Task: estimate the N12 result for Nb2IrPd in P4/mmm.
Answer: volume per atom 16 Å³/atom

Task: estimate the DFT (LDA) result for TaZnNi in P63/mmc.
Answer: volume per atom 13 Å³/atom

Q: What does DFT-PBEsol give for MgTiCu2 in P4/mmm?
A: The volume per atom is 15 Å³/atom.

Task: estimate the MACE-MPA-0 (machine-learned potential) result for Ni3SnN in Pm-3m (+1.5% isotropic strain within the (111) plane).
Answer: volume per atom 12 Å³/atom

Q: What does MACE-MPA-0 (machine-learned potential) give for Y4AgZn in P4/mmm?
A: The volume per atom is 27 Å³/atom.

Task: estimate the DFT-PBEsol result for Ba2Ag3Ga in Pmm2.
Answer: volume per atom 28 Å³/atom

Task: estimate the r2SCAN+SOC result for YHfAl in P4/nmm.
Answer: volume per atom 25 Å³/atom

Task: estimate the DFT (r2SCAN) result for ZnIn4P4S in R3m.
Answer: volume per atom 25 Å³/atom

Task: estimate the MACE-MPA-0 (machine-learned potential) result for CrMo3Ru2 in R-3m (+2.4% isotropic strain within the (11-20) plane).
Answer: volume per atom 15 Å³/atom

Task: estimate the SevenNet-l3i5+D3(BJ) (machine-learned potential) result for AgBiOSe in P4/nmm (+1.5% isotropic strain within the (110) plane).
Answer: volume per atom 19 Å³/atom

Q: What does r2SCAN+SOC give for CuBiZrS4 in Imma (at 2 GPa)?
A: The volume per atom is 22 Å³/atom.

Task: estimate the DFT (r2SCAN) result for Sc2Co2MnFeGe4 in C222 (remark: not the ground state).
Answer: volume per atom 15 Å³/atom